| Compound | Space group | System | Functional | Remark | Result |
|---|---|---|---|---|---|
| Na2BiInSe4 | P2/m | - | WC | doubtful: it includes the strain energy of another functional's geometry | formation energy -0.8 eV atom⁻¹ |
| Pt2B | - | (10-11) film, about 10 Å thick, with Ni for the outermost Pt | DFT (PBEsol) | - | mean distance to the closest neighbouring atom 2.077 Å; separation of the outermost nuclei along the surface normal 7.955 Å; shortest interatomic distance between a substituted site and the remainder of the film 1.989 Å |
| ZrCuAl(10-10) surface | P-62m | film thickness 17.0 Å | r2SCAN meta-GGA | - | surface energy per unit area 2.2 J/m² |
| Ti4Ta4W3 | C2/m | (110) surface, 8.9 Å film | PET-OMat-S (machine-learned potential) | - | surface energy per unit area 2.3 J/m² |
| strontium nitride hydride (Sr2NH) | R-3m | (11-20) facet, film thickness 13.2 Å | HISS | - | ionisation energy 2.9 eV |
| Ta3Nb4N7 | Amm2 | - | optB86b-vdW | - | mean density of states in a window of roughly ±0.4 eV centred on E_F 0.121 states/eV per atom |
| La5PdCu2 | Fmmm | neutral lanthanum antisite on the copper site, relative to the pure elements, supercell of 32 atoms | HSE06 hybrid DFT | doubtful: it includes the strain energy of another functional's geometry | E_f 0.8 eV |
| Sc3RhAl3Si2(10-10) surface | P-62m | film thickness 11.4 Å | vdW-DF3-opt2 | - | mean density of states in a window of roughly ±0.2 eV centred on E_F 0.453 states/eV per atom |
| Hf2Sn(001) surface | I4/mmm | film thickness 4.8 Å | r2SCAN meta-GGA | - | electron work function 3.5 eV |
| PNO | P32 | C substituting for N, 16.7% C | GW (G0W0 from r2SCAN) | - | calculated largest eigenvalue gap in the neighborhood of the Fermi level 3.428 eV; calculated energy gap between occupied and unoccupied states 2.558 eV |
| Zr3Ti3NbN7 | Cm | oxygen substituting for nitrogen (site 1 of 7), 1 in every 21 substituted | HSE06 hybrid DFT | - | mean density of states in a window of roughly ±0.4 eV centred on E_F 0.287 states/eV per atom |
| Fe5Co(11-20) surface | P-3m1 | film thickness 4.0 Å | vdW-DF2 | - | electron work function 5.1 eV |